With PET-MAD-S 1.6 (machine-learned potential), we obtain for ordered Si$_{0.5}$Ge$_{0.5}$C$_3$ (P$\bar{4}$m2, no. 115) (1 + 1 superlattice) a K$_0$ of 284 GPa.
With SevenNet-l3i5 (machine-learned potential), we obtain for CsLuSeS (P2/m, no. 10) (1 + 1 superlattice) a K$_0$ of 39 GPa.
With MACE-MPA-0 (machine-learned potential), we obtain for CdHg2Zn3Se3S3 (Cm) (1 + 1 superlattice) a K$_0$ of 49 GPa.
With PET-OMAD-S (machine-learned potential), we obtain for Ag$_3$Au$_3$InSn (P$\bar{6}$m2, no. 187) (1 + 1 superlattice) a K$_0$ of 106 GPa.
With PET-OMat-S (machine-learned potential), we obtain for ScTlSeS (P2/m, no. 10) (1 + 1 superlattice) a K$_0$ of 46 GPa.
Calculations on BaAgBi (P6$_3$/mmc, no. 194) with r2SCAN yield a K$_0$ of 39 GPa.
Calculations on TiWCo$_4$ (F$\bar{4}$3m, no. 216) with EAM (force field) yield a K$_0$ of 194 GPa.
Calculations on zinc-blende indium(III) antimonide (F$\bar{4}$3m, no. 216) with optB86b-vdW yield a K$_0$ of 40 GPa. In the lab, it shows a bulk modulus of 47 GPa (zincblende).